hexagonal GeO2 (+1.6% strain applied along the [1-100] axis) was studied in HSE12s, where its calculated electronic band gap equals 5.9 eV. Experimentally, unstrained GeO2 (hexagonal, quartz type, P3121) has a band gap of 6.6 eV.
Within DFT (LDA), AuGaSSe (P63mc) is found to have a calculated electronic band gap of 0.0 eV.
Within N12, TiPdZn2 (Imm2) is found to have a calculated electronic band gap of 0.0 eV.
Rb2TeS2 (Cmc21) ((001) biaxial strain, ε = +3%) was studied in r2SCAN+D4, where its calculated electronic band gap equals 1.4 eV.
SrMg2O3 (Immm) was studied in DD-r2SCANH, where its calculated electronic band gap equals 6.6 eV.
Within HISS, BaZnGe (P63/mmc) (same cell size and shape as CaZnGe) is found to have a calculated electronic band gap of 0.0 eV.
Within HSE06+D3(BJ), 1T-PtSe2 (P-3m1) (+2.25% shear, axes [11-20] and [0001]) (remark: doubtful: it relaxed to a cell whose proportions differ from the given one's by over 8%) is found to have a calculated electronic band gap of 0.0 eV. When PtSe2 (1T, P-3m1) is measured, the band gap is 0.62 eV (film, bilayer, scanning tunneling spectroscopy).
Within DFT-r2SCAN, ordered Sc0.5Al0.5N (R-3m) ((0001) biaxial strain, ε = +3%) is found to have a calculated electronic band gap of 0.9 eV.
Ti4CoCu3 (P4mm) was studied in PBEsol+DMFT, where its calculated electronic band gap equals 0.0 eV.
Within evGW0@r2SCAN, chalcopyrite BeSiN2 (I-42d) is found to have a calculated electronic band gap of 5.2 eV.
ordered Mo0.5W0.5Al2 (Cmmm) was studied in DFT-HSE06, where its calculated electronic band gap equals 0.0 eV.
ordered TiPtSn0.5Si0.5 (P-4m2) was studied in DFT-HSE06, where its calculated electronic band gap equals 1.4 eV.
Pd2AgAl (P4/mmm) was studied in HSE03, where its calculated electronic band gap equals 0.0 eV.
SnPtS2Te2 (P3m1) ((0001) biaxial strain, ε = +2%) was studied in DFT (LDA), where its calculated electronic band gap equals 0.0 eV.
Al3P2As (Imm2) ((001) biaxial strain, ε = +0.8%) was studied in DFT-HSE06, where its calculated electronic band gap equals 2.1 eV.
Ca2PbWO6 (C2/m) was studied in OFR2, where its calculated electronic band gap equals 1.6 eV.
Within vdW-DF3-opt2, Ti4NiCu (P4/mmm) is found to have a calculated electronic band gap of 0.0 eV.
InBNAs (R3m) (+4.5% shear strain between [1-100] and [0001]) was studied in HISS (remark: doubtful), where its calculated electronic band gap equals 0.5 eV.
In2AlGaP3As (Cm) was studied in DFT-HSE06, where its calculated electronic band gap equals 1.8 eV.
Within DFT-HSE06, GeSi4C (Cm) is found to have a calculated electronic band gap of 0.0 eV.
Within DFT-r2SCAN, AgCuZnSiSe4 (I-4) ((100) biaxial strain, ε = +0.5%) is found to have a calculated electronic band gap of 0.7 eV.
Within DFT-r2SCAN, Ba2RuRhPb2 (P-4m2) is found to have a calculated electronic band gap of 0.0 eV.
Within HSEsol+SOC, Ba2CaSeO6 (Fm-3m) is found to have a calculated electronic band gap of 4.4 eV.
SbGa3N3As (Cm) was studied in HISS, where its calculated electronic band gap equals 1.2 eV.
Within DFT-HSE06, ZnAlBO4 (I-4) ((001) biaxial strain, ε = +0.8%) is found to have a calculated electronic band gap of 6.0 eV.
Within DFT-HSE06, ordered Ba0.5Ca0.5 (Pmmn) (same cell size and shape as BaSr) is found to have a calculated electronic band gap of 0.0 eV.
Within HSEsol, LiAgTe (F-43m) is found to have a calculated electronic band gap of 1.6 eV.
Within WC, CsCl-type VRu is found to have a calculated electronic band gap of 0.0 eV. When it is measured, the band gap is 0 eV (CsCl type, a metal, no gap).
Within DFT-PBEsol, wurtzite BN ((11-20) biaxial strain, ε = +1%) is found to have a calculated electronic band gap of 4.9 eV. Experimentally, unstrained BN (phase not stated) has a band gap of 6.0 eV.
ordered Mg0.5Zn0.5S (I41/amd) (same cell size and shape as MgCdS2) was studied in DFT-HSE06, where its calculated electronic band gap equals 1.8 eV.
Within DFT-HSE06, Hf4GaPbAs6 (I-42m) is found to have a calculated electronic band gap of 0.0 eV.
Within DFT-HSE06, Mg2B (R-3m) is found to have a calculated electronic band gap of 0.0 eV.